First-principles data

Q: What does DFT (r2SCAN) give for Ti12Ta12CuC12 (Pm) (no spin)?
A: The formation enthalpy is -0.63 eV atom⁻¹.

Task: estimate the hybrid DFT (HSE06) result for GaCr3O6 (Pna21).
Answer: formation enthalpy -2.22 eV atom⁻¹

Q: What does DFT (r2SCAN) give for PbBe3Al2O7 (P63mc)?
A: The formation enthalpy is -2.80 eV atom⁻¹.

Q: What does DFT (r2SCAN) give for Sr2Hf2Ta4N9 (C2/m)?
A: The formation enthalpy is -1.41 eV atom⁻¹.